First-principles data

ScInSnCl6 (space group P312) by r2SCAN+rVV10 shifted to the HSE06 gap => refractive index at 589 nm (E ⊥ c) 2.10, n (E ∥ c, λ = 589 nm) 2.01
Rb2PmHoS4 (space group P2/m) by r2SCAN+rVV10 shifted to the HSE06 gap => n(589 nm, E ⊥ ab) 2.18, index of refraction along b at a wavelength of 589 nm 2.30, refractive index na at 589 nm 2.30
Rb2Pb2Ge2O7 (space group P-3m1) by r2SCAN shifted to the HSE06 gap => refractive index at 589 nm (E ⊥ c) 1.94, n (E ∥ c, λ = 589 nm) 1.89
Ba3BeON2 (space group P4/mmm) by r2SCAN shifted to the HSE06 gap => refractive index at 589 nm (E ⊥ c) 2.27, n (E ∥ c, λ = 589 nm) 2.45
BaTa2O3(PO4)2 (space group R-3m) by r2SCAN shifted to the HSE06 gap => refractive index at 589 nm (E ⊥ c) 1.85, n (E ∥ c, λ = 589 nm) 1.83
ErSbO4 (space group P21/c) by r2SCAN shifted to the HSE06 gap => 589 nm refractive index along an indicatrix axis inclined at 31° to a 1.94, refractive index at 40° from [001] at a wavelength of 589 nm 1.98, index of refraction along b at a wavelength of 589 nm 1.99
Ho4GaSbS9 (space group Aea2) by r2SCAN shifted to the HSE06 gap => refractive index na at 589 nm 2.92, index of refraction along b at a wavelength of 589 nm 2.85, n (E ∥ c, λ = 589 nm) 2.76
Er4Si2O7S3 (space group I41/amd) by r2SCAN shifted to the HSE06 gap => refractive index at 589 nm (E ⊥ c) 2.22, n (E ∥ c, λ = 589 nm) 2.23
Pb2(CO3)F2 (space group Pbcn) by r2SCAN shifted to the HSE06 gap + SOC => refractive index na at 589 nm 2.04, index of refraction along b at a wavelength of 589 nm 2.04, n (E ∥ c, λ = 589 nm) 1.91
ZnTe (space group P6422) by r2SCAN+rVV10 shifted to the HSE06 gap => refractive index at 589 nm (E ⊥ c) 3.56, n (E ∥ c, λ = 589 nm) 3.92; vs expt.: ZnTe (F-43m): refractive index = 3.1 (300 K, near the band gap, on its long-wavelength side); ZnTe (cubic, F-43m): refractive index = 2.99 (at 633 nm)
K2BaCd2H8 (space group R-3m) by r2SCAN shifted to the HSE06 gap => refractive index at 589 nm (E ⊥ c) 1.95, n (E ∥ c, λ = 589 nm) 1.91
CsMgRhCl6 (space group P312) by r2SCAN+rVV10 shifted to the HSE06 gap => refractive index at 589 nm (E ⊥ c) 1.83, n (E ∥ c, λ = 589 nm) 1.80
TeSeI2 (space group Cm) by r2SCAN+rVV10 shifted to the HSE06 gap => 589 nm refractive index along an indicatrix axis inclined at 55° to a 3.40, index of refraction along b at a wavelength of 589 nm 4.35, refractive index at 33° from [001] at a wavelength of 589 nm 5.40
Sr2AgTcO6 (space group P21/c) by r2SCAN shifted to the HSE06 gap => n(589 nm, E ⊥ ab) 1.89, refractive index na at 589 nm 3.04, index of refraction along b at a wavelength of 589 nm 3.18
AgPuF6 (space group R-3) by r2SCAN shifted to the HSE06 gap => refractive index at 589 nm (E ⊥ c) 2.78, n (E ∥ c, λ = 589 nm) 3.35
CsVO2(SO4) (space group Pbcm) by r2SCAN shifted to the HSE06 gap => refractive index na at 589 nm 1.80, index of refraction along b at a wavelength of 589 nm 1.79, n (E ∥ c, λ = 589 nm) 1.95
ScInTeO6 (space group P-31c) by r2SCAN shifted to the HSE06 gap => refractive index at 589 nm (E ⊥ c) 2.03, n (E ∥ c, λ = 589 nm) 1.94
Cs2TlPaS4 (space group P2/m) by r2SCAN+rVV10 shifted to the HSE06 gap => refractive index at 28° from [001] at a wavelength of 589 nm 2.29, index of refraction along b at a wavelength of 589 nm 2.46, 589 nm refractive index along an indicatrix axis inclined at 11° to a 2.62
Zn5In2S8 (space group I-4m2) by r2SCAN shifted to the HSE06 gap => refractive index at 589 nm (E ⊥ c) 2.46, n (E ∥ c, λ = 589 nm) 2.44
KNaCd3O4 (space group Cm) by r2SCAN shifted to the HSE06 gap => index of refraction along b at a wavelength of 589 nm 2.25, 589 nm refractive index along an indicatrix axis inclined at 21° to a 2.28, refractive index at 64° from [001] at a wavelength of 589 nm 2.40
CsRb2Sn2F7 (space group C2/m) by r2SCAN shifted to the HSE06 gap => refractive index na at 589 nm 1.60, index of refraction along b at a wavelength of 589 nm 1.64, n(589 nm, E ⊥ ab) 1.65
C7H6FNO4 (space group C2/c) by r2SCAN+rVV10 shifted to the HSE06 gap => n(589 nm, E ⊥ ab) 1.43, refractive index na at 589 nm 1.82, index of refraction along b at a wavelength of 589 nm 1.85
CdSeO3 (space group Pnma) by r2SCAN shifted to the HSE06 gap => refractive index na at 589 nm 1.92, index of refraction along b at a wavelength of 589 nm 2.06, n (E ∥ c, λ = 589 nm) 2.05
Sr2CuNpS5 (space group Cmc21) by r2SCAN shifted to the HSE06 gap => refractive index na at 589 nm 2.34, index of refraction along b at a wavelength of 589 nm 2.44, n (E ∥ c, λ = 589 nm) 2.42